DFT results

compound; symmetry; functional; remark; formation energy per atom [eV/atom]
orthorhombic Ru₂HgP; Cmcm; DFT (LDA); doubtful: it includes the strain energy of another functional's geometry; -0.3
tetragonal SnHg₂SiAs₄; I4̄2m; WC; doubtful: it includes the strain energy of another functional's geometry; 0.0
orthorhombic Ag₂Mo; Cmcm; DFT-PBEsol; -; 0.6
rhombohedral Sn₂Ni₇Rb₄; R3̄m; DFT-PBE; -; 0.3
trigonal GeSc₄STe₆; P3̄m1; rev-vdW-DF2; -; -1.1
rhombohedral TlOsCl₆; R3̄m; DFT (LDA); doubtful: it includes the strain energy of another functional's geometry; -1.0
rhombohedral HfSrF₆; R3̄; DFT-PBEsol; -; -3.9
rhombohedral MoNiCl₆; R3̄; DFT-HSE06; -; -1.0
tetragonal Cu₅Ru₃Ti₈; P4mm; OFR2; doubtful: it includes the strain energy of another functional's geometry; -0.2
Cs2Rb2KCuSb2; R-3m; DFT (LDA); doubtful: it includes the strain energy of another functional's geometry; -0.4
monoclinic CoPd₂HfSi₄; Pm; OFR2; doubtful: it includes the strain energy of another functional's geometry; -0.5
triclinic SnCdAgCuSe₂Te₂; P1; DFT-PBEsol; -; -0.2
cubic GaW₄Te₄Se₄; F4̄3m; DFT (LDA); doubtful: it includes the strain energy of another functional's geometry; -0.3
cubic MgCr₄Mo; F4̄3m; PET-OMat-S (machine-learned potential); -; 0.2
trigonal Nb₆Ta₂Ti; P3̄1m; SevenNet-0 (machine-learned potential); -; 0.0
rhombohedral Ga₂Mn₅C₃; R3̄m; DFT-r2SCAN; doubtful: it includes the strain energy of another functional's geometry; -0.1
tetragonal PdPtSi₂; P4/mmm; TM; -; -0.4
monoclinic Ag₂As₂S₇; C2/m; PET-MAD-S 1.6 (machine-learned potential); -; 0.2
VZrCN; P4mm; DFT-PBEsol; -; -1.0
trigonal ZnCa₂S₃; P3̄m1; RPA@r2SCAN; doubtful: it includes the strain energy of another functional's geometry; -1.9
Co5GaAl4; P4/mmm; DFT-r2SCAN; -; -0.5
orthorhombic InAuAgBa₂; Pmmm; DFT-r2SCAN; -; -0.6
monoclinic Cd₂Pb₃S₂Te₃; Cm; DFT-PBEsol; -; -0.4
tetragonal Rh₄MoTi₅; P4/mmm; DFT-r2SCAN; -; -0.7